Calculated properties

With r²SCAN, we obtain for orthorhombic InAl2Pd9 in Immm a crystal density of 10.36 g cm⁻³, an average nearest-neighbor distance ⟨dNN⟩ of 2.686 Å, a cell length a of 4.061 Å, a lattice parameter b of 7.279 Å, a lattice constant c of 12.21 Å and a mean separation ⟨d⟩ between indium and its 12 closest neighbors of 2.817 Å. With HSEsol, we obtain for NbMoVCrC2 in P4mm a K0 of 303 GPa. With r²SCAN, we obtain for trigonal LiCsGeF6 in P312 a softest optical mode frequency at q = 0 (negative if unstable) of 50.40 cm-1, an average ε∞ of 1.931, a static refractive index n(0) averaged over directions of 1.390 and a birefringence Δn (ne − no) of 0.011. Experimentally, unstrained AlAgTe2 (chalcopyrite, I-42d) has a = 6.309, c = 11.85 Å (298 K). Calculations on chalcopyrite AlAgTe2 (-1.6% axial strain in the [110] direction) with r²SCAN yield a cell length a of 6.325 Å, a lattice constant c of 12.22 Å, a crystal density of 5.298 g cm⁻³, an average nearest-neighbor distance ⟨dNN⟩ of 2.668 Å, a minimum first-shell coordination distance d_min of Te of 2.629 Å and a longest Te–X distance (X = first-shell neighbor) of 2.793 Å.